{"compound": "orthorhombic silver indium sulfide", "method": "HSE06 with spin-orbit coupling where it matters, at 300 K", "density-of-states mass of the holes in HSE06 [mₑ]": 1.31}
{"compound": "Th2CI3 (40-3) surface", "space_group": "C2/m, #12", "method": "r2SCAN+D4", "surface energy [J/m²]": 0.14}
{"compound": "MnIn24Si11S36", "space_group": "P1", "method": "r2SCAN+rVV10", "density [g/cm³]": 3.95, "energy above competing phases [meV/atom]": 100, "cohesive energy [eV/atom]": 3.78}
{"compound": "Cu2HgIn2S5", "space_group": "C2221", "method": "HSE", "computed band gap [eV]": 0.94}